| compound | symmetry | case | theory | remark | result |
|---|---|---|---|---|---|
| a-InGaZnO₄ | - | O atom (neighbours Ga at 1.92 Å (which has 5 O), Zn at 1.92 Å (3 O), Zn at 1.97 Å (4 O); 3.32 Å from the defect) at an O vacancy (charge 0; the missing O was bonded to 1 In, 1 Ga and 2 Zn; nearest metals Ga at 1.8 Å, In at 2.3 Å, Zn at 2.5 Å, Zn at 2.5 Å and Zn at 3.2 Å) | r2SCAN | not checked against measurements; a learned potential made the glass; with the core hole its sign may differ | initial-state chemical shift of the O 1s binding energy from its mean in the defect-free film 0.24 eV; initial-state contribution to the O 1s binding energy shift, referenced to the same atom with no defect present 0.78 eV |
| scandium adatom on the Si termination of CrB-type ScSi(110) | - | most stable bulk-truncated termination | RPBE | the same calculation in r2SCAN missed its lab check on pure metals' adatoms; uses lower magnetic states in which it wasn't relaxed; this ideal face wouldn't be stable in equilibrium | migration energy along [001] 0.98 eV; migration barrier across [001] 1.33 eV |
| aqueous reaction SiH(OH)₂-NHSiH₃ + HF₂⁻ (Si–N scission, SiN_x cluster model) | - | 3 additional explicit H₂O, etchant at 1 mol L⁻¹, associative reaction path | r2SCAN-D4/SMD//B3LYP-D4 | this method missed its lab check; the change with temperature is unreliable; ωB97M-V's Si-N barriers are far below those from measured etch rates | log10 of the per-bond transition state theory rate in s⁻¹ at 80 °C in 1 M etchant 5.3 |
| Nb2N | P-31m | Ag on N's site, the lowest of the inequivalent sites, rich limits set by the pure elements or spontaneous vacancies, ignoring other compounds | r2SCAN | not checked against measurements | heat of solution of bulk silver at the Nb-rich limit 5.72 eV; heat of solution of bulk silver at the N-rich limit 8.88 eV |
| LaIrIn₅ | P4/mmm, no. 123 | DFT-r2SCAN optimised crystal structure | r2SCAN + Boltzmann transport with a constant mean free path | not checked against measurements | orbital MR (B ⊥ I, Bλ = 100 T nm, three-axis average) 2.2 %; orbital MR (B ⊥ I, Bλ = 1000 T nm, three-axis average) 48 %; longitudinal Lorentz-force magnetoresistance Δρ/ρ0 (three-axis mean, B × mean free path = 100 T nm) 0.62 %; longitudinal Lorentz-force magnetoresistance Δρ/ρ0 (three-axis mean, B × mean free path = 1000 T nm) 12 % |
| gaseous SnMe3(tBu) | - | name: (tert-butyl)trimethyltin | r2SCAN-D4//ωB97X-D3(BJ) | not checked against measurements | vertical ionization potential 8.15 eV; adiabatic ionisation potential (AIP) 7.30 eV |
| reaction BClI(g) + e⁻ → BI⁺(g) + Cl(g) + 2e⁻ | - | - | PBE0-D3(BJ)//ωB97X-D3(BJ) | not checked against measurements | minimum energy thermochemically required for the reaction at 0 K 13.05 eV |
| I⁻ + CF₃ dissociation channel of isolated CF₃I⁻ | - | - | ωB97M-V//ωB97X-D3(BJ) | not checked against measurements | ΔE_diss(0 K) 0.54 eV |
| Al(C₂H₅)Cl₂* → AlCl₂* + C₂H₅* on Al-terminated θ-CuAl₂(001) | - | - | rev-vdW-DF2 | this method puts whole depositions too far uphill | surface reaction energy ΔE, each adsorbate in its own cell 0.16 eV |
| adsorbed InCl₃ on the NH-terminated TiN(111) surface, with NH groups occupying all of the next N positions | - | molecular adsorption, coverage 1.08 nm⁻² | r2SCAN+rVV10 | an idealized termination | shortest bond length between an In atom of the adsorbate and an N atom of the surface 2.37 angstrom; shortest N-H···Cl hydrogen bond length, from surface H to acceptor Cl 2.17 angstrom; largest adsorption-induced change in In-Cl bond length 0.127 angstrom |
| fluorinated bixbyite In₂O₃(111) with a bridging fluorine density of 3.4 × 10¹⁴ cm⁻² | - | surface In atom (bonded to 5 O; 1.2 Å below the surface's top heavy atom; one of 3 alike) | r2SCAN ΔSCF on r2SCAN+rVV10 geometries | its lab check passed, but had no case like this; its calibration, in a metal, may not carry over | EB(In 3d5/2) (E_vac = 0, calibrated to one experimental line) 449.95 eV |
| F-precovered Mo(110) (7.1 × 10¹⁴ F cm⁻²): H₂* → 2 H* | - | periodic surface cell of 1.12 square nanometres | rev-vdW-DF2 | this method missed its lab check on clean surfaces' barriers; the layer rearranges into a higher form than its reference, and a lower one may exist; the saddle has no imaginary mode on a rigid slab; the saddle is mainly another motion than the bond's breaking | activation energy (Ea) relative to the adsorbed reactant state 0.08 eV |
| H_i in a-In-Ga-Zn-O (In:Ga:Zn = 2:1:1) | - | site mean | HISS | a learned potential made the glass; not checked against measurements | minimum activation energy for a single proton jump to another O, charge state +1 0.77 eV |
| hydroxylated α-cristobalite SiO₂(101) (single silanols, 4.9 OH/nm²) | - | O atom (in C4H10AlO4; bonded to C and Al; accepting an H bond from O) of the adsorbed product of the step O-AlMe(OiPr)* + O3 → O-Al(OiPr)(OOOMe)* (earlier: AlMe2(OiPr) monomer binds at O-H and loses Me as CH4), at a coverage of 0.61/nm² | r2SCAN ΔSCF on r2SCAN+rVV10 geometries | not checked against measurements; the product may have lower forms | O 1s BE shift (ref. O bound to C and Al in DMAI vapor) 0.29 eV; initial-state part of the O 1s shift (relative to O bonded to C and Al in gaseous AlMe2(OiPr)) 0.89 eV; final-state (screening) part of the O 1s shift (relative to O bonded to C and Al in gaseous AlMe2(OiPr)) -0.60 eV |
| gas-phase electron-impact dissociative ionization e + Mo(CO)₂(N₂) → Mo(CO)₂⁺ + N₂ + 2e | - | - | CCSD(T)//ωB97X-D3(BJ) | not checked against measurements; some of this molecule's thresholds have a large triples correction | minimum energy thermochemically required for the reaction at 0 K 8.07 eV |
| gas-phase reaction BMe2(OtBu) → BMe2 + OtBu | - | - | a collision-limit estimate on ωB97M-V//PBE0-D3(BJ) | not checked against measurements | log10 of the upper-bound first-order rate constant (s⁻¹) in the high-pressure limit at 200 °C -42.4; log10 of the upper-bound first-order rate constant (s⁻¹) in the high-pressure limit at 300 °C -31.5; log10 of the upper-bound first-order rate constant (s⁻¹) in the high-pressure limit at 400 °C -23.9 |
| gas-phase dissociation InCl(NMe2) → InCl + NMe2 | - | - | PBE0-D3(BJ)//ωB97X-D3(BJ) | not checked against measurements | D_0 0.53 eV |
| SiOBr + Br⁺ + 2e⁻ channel in the electron ionization of gas-phase SiOBr₂ | - | - | B2GP-PLYP-D3(BJ)//ωB97X-D3(BJ) | not checked against measurements | minimum energy thermochemically required for the reaction at 0 K 15.17 eV |
| amorphous HfO₂ surface with an OH density of 6.7 nm⁻² | - | reaction MoO2Cl2 → MoO2Cl* + Cl* at a full inhibitor layer of (dimethylamino)trimethylsilane (bound by SiMe3(NMe2) + H* → SiC3H9* + C2H7N; 2.5 per nm²), 1.19 nm² periodic slab model | r2SCAN+rVV10 | not checked against measurements; in the adsorbed product the ligand only bridges to the surface; one patch of a glass that a learned potential made | reaction energy with the products still adsorbed, referenced to the separated reactants -0.58 eV |
| gaseous ZrCl2(NMe2)2⁺ | - | doublet, cation of: dichlorobis(dimethylamido)zirconium | ωB97X-D3(BJ) | - | Zr–Cl distance (center to ligand) 2.320 angstrom; shortest centre–ligand Zr–N bond distance 1.966 angstrom; maximum Zr–N distance (central atom to ligand) 2.195 angstrom; bond angle ∠(Cl–Zr–Cl) 121 degrees; narrowest Cl–Zr–N angle 106 degrees; maximum Cl-Zr-N angle 113 degrees |
| Ar + Ru system (two neutral atoms in free space) | - | interaction energy as a fraction of the bare internuclear repulsion, lowest state identified | scalar-relativistic r2SCAN | not checked against measurements | screening function χ at an internuclear separation of 3.25 Å 3.23e-06 |
| O vacancy with 2 added F atoms near the amorphous Al₂O₃/amorphous InGaZnO₄ interface | - | 1.6 Å from interface 2 on the amorphous InGaZnO₄ side | r2SCAN | one site in one model; includes a wider rearrangement of the stack; a lower structure may be missing; not checked against measurements | reaction energy for defect passivation using F₂ molecules as source or sink of atoms, Fermi level at the middle of the amorphous InGaZnO₄ band gap (exothermic negative) -5.41 eV; reaction energy of defect + 2 HF → passivated defect + H₂ (negative if exothermic), Fermi level at mid-gap of amorphous InGaZnO₄ 0.22 eV |
| α-molybdenum digermanide | - | after r2SCAN structural relaxation, unit cell with b < a < c | HSE06 + Boltzmann transport with a constant relaxation time | the same calculation in r2SCAN missed its lab check on Hall coefficients for a constant mean free path; its Fermi surface is small, so slight doping could change this greatly; a component's sign depends on the scattering that is assumed | normal Hall coefficient at 295 K (low field along a, negative for n-type conduction) -11.3 ×10⁻¹⁰ m³/C; ordinary RH (B ∥ b, B → 0, 295 K) -126 ×10⁻¹⁰ m³/C; normal Hall coefficient at 295 K in a weak magnetic field parallel to c (negative for n-type conduction) -168 ×10⁻¹⁰ m³/C; direction-averaged ordinary low-field Hall coefficient RH at 295 K (negative for electrons) -102 ×10⁻¹⁰ m³/C |
| Ir(111) whose terrace holds 3.9 O atoms per nm² | - | etch step *IrO + *O → IrO2(g) (the Ir is an adatom, and takes O from the terrace), in-plane supercell area: 1.02 nm2 | RPBE//r2SCAN+rVV10 | not checked against measurements; a structure isn't fully relaxed; the open-shell product is less sure | desorption energy of the gaseous product from its lowest adsorbed form found 2.73 eV |
| beta-silicon nitride | - | point defect Be(Si), q = -2, defect density 1×10²⁰ cm⁻³, RTA at 300 K, without phonon-carrier scattering | PBEsol (partly with r2SCAN force constants) + T-matrix and Boltzmann transport | the same calculation in r2SCAN missed its lab check on dopants that give free carriers; the defect's scattering is probably a little low; the change in the bonds probably reaches beyond the atoms calculated; this method makes the pure crystal's conductivity far too high | vibrational frequency below which modes carry 50% of the phonon heat flux 4.3 THz; MFP below which phonons contribute 50% of the lattice thermal conductivity 250 nm |
| gas-phase reaction Sb(OiPr)3 → Sb(OiPr)2 + OiPr | - | - | PBE0-D3(BJ) | not checked against measurements | DH_298 (bond dissociation enthalpy) 309.0 kJ/mol; entropy of reaction at 298 K and 1 bar 195 J/(mol K) |
| La/Sc co-doped Hf₀.₅Zr₀.₅O₂ (6.25/6.25 cat.%, antipolar o-phase, Pbca) with 3.12% of its O sites vacant for charge balance | - | stress-free, Hf₁₄Zr₁₄La₂Sc₂O₆₂ SQS supercell, one configuration | HSE06 on r2SCAN+rVV10 geometries | not checked against measurements; the polar phase is strongly distorted | energy referenced to the polar Pca21 structure 3.8 meV per formula unit |
| Co(CO)(a) → Co(a) + CO(a) on the (0001) face of cobalt | - | - | rev-vdW-DF2 | this method missed its lab check | activation energy (Ea) relative to the adsorbed reactant state 0.08 eV |
| Si(100)-(2×1), with one Cl on each dimer atom | - | etch step (*Si)2(*SiCl)SiCl + HCl(g) → (*Si)2SiCl2 + *SiHCl (HCl breaking the Si-Si dimer bond; biaxially strained by +2%), 1.23 nm² cell | RPBE//r2SCAN+rVV10 | r2SCAN+rVV10 missed its lab check on barriers; a lower path may exist | activation barrier relative to the adsorbed reactants 2.16 eV; E(TS) − E(separated reactants) 2.20 eV; activation energy of the reverse reaction 1.61 eV; overall reaction barrier, taken as the greatest climb from any state to one after it 2.20 eV |
| the gas-phase dissociative ionization e⁻ + SiMe2Cl → SiMeCl⁺ + CH3 + 2 e⁻ | - | - | r2SCAN-D4//ωB97X-D3(BJ) | not checked against measurements | minimum energy thermochemically required for the reaction at 0 K 10.80 eV |
| the aqueous equilibrium [SeO2(OH)2] ⇌ [SeO3(OH)]⁻ + H⁺ | - | - | r2SCAN-D4/SMD//B3LYP-D4 with no outer waters and a literature proton hydration energy | the same calculation in ωB97M-V/SMD missed its lab check; the method's mean absolute error on like measurements is 4.0 log units | acid dissociation exponent at 25 °C -5.3 |
| NaHg2 | P6/mmm | r2SCAN structure | PBEsol + Boltzmann transport with a constant mean free path | the same calculation in r2SCAN missed its lab check; the lattice has imaginary phonons at 295 K in one or more functionals; a component's sign depends on the scattering that is assumed | normal Hall coefficient at 295 K (low field along a, negative for n-type conduction) -0.654 ×10⁻¹⁰ m³/C; normal Hall coefficient at 295 K in a weak magnetic field parallel to c (negative for n-type conduction) 0.660 ×10⁻¹⁰ m³/C; direction-averaged ordinary low-field Hall coefficient RH at 295 K (negative for electrons) -0.216 ×10⁻¹⁰ m³/C |